Calculations on Mo4S2Se3Te3 in Pm, monoclinic (uniaxial strain ε = -0.75% along [100]) with PBE+D3(BJ) yield a N(E) within ~0.4 eV of EF of 0.361 states/eV per atom, an energy difference ΔE with respect to the unstrained lattice of 0.511 meV/atom and a uniaxial tensile stress (negative in compression) of -0.991 GPa.

With DFT (PBE), we obtain for TiZrHfN3 in C2/m, monoclinic (under biaxial strain of -0.5% in the (001) plane) a N(E) within ~0.4 eV of EF of 0.316 states/eV per atom.

Calculations on Mo3TaSe8 in Imm2, orthorhombic (under biaxial strain of +1% in the (010) plane) with PBE+D3(BJ) (remark: doubtful) yield a N(E) within ~0.4 eV of EF of 0.264 states/eV per atom.

With MS2, we obtain for InB5P2Sb4 in P3m1, trigonal a N(E) within ~0.4 eV of EF of 0.068 states/eV per atom.